DFT results

SiP, sheet, two layers, turned 180°, P over Si by rVV10 => conduction band minimum below the vacuum level 4.58 eV
BSe, isolated sheet by HISS => conduction band minimum below the vacuum level 2.55 eV
ZrSeHI, sheet, two layers, parallel, Se over Zr by rev-vdW-DF2 (remark: doubtful) => conduction band minimum below the vacuum level 2.89 eV
Mg$_{2}$Ga$_{2}$S$_{5}$ (magnesium gallium sulfide), isolated sheet, two layers, turned 180°, S over S by r2SCAN+D3(BJ) => conduction band minimum below the vacuum level 3.83 eV
Po$_{3}$Bi$_{2}$, isolated sheet, two layers, turned 180°, Po over a deeper Po by rev-vdW-DF2 (remark: doubtful) => conduction band minimum below the vacuum level 4.72 eV
Po$_{2}$Bi$_{2}$S, isolated sheet, two layers, parallel, Po over Bi by PBEsol+D3 => conduction band minimum below the vacuum level 4.45 eV
Sb$_{2}$S$_{2}$Te, isolated sheet, two layers, parallel, S over Sb by r2SCAN+D3(BJ) => conduction band minimum below the vacuum level 4.84 eV
GaSe (gallium selenide), isolated sheet, two layers, turned 180°, Se over Se by rev-vdW-DF2 => conduction band minimum below the vacuum level 4.40 eV